{"compound": "orthorhombic GeSiTi", "space_group": "Fdd2", "system": "+1% axial strain in the [100] direction", "method": "optB88-vdW", "DOS within ~0.2 eV of E_F [states/eV per atom]": 0.370}